Simulation summary

## K2YBiS4 in P2/m, +2.25% uniaxial strain along [100], other dimensions held
evGW0@PBEsol results
theoretical smallest direct gap: 3.343 eV

## Ba2AsI in R-3m
SG4 results
conduction-band effective mass: 0.42 m₀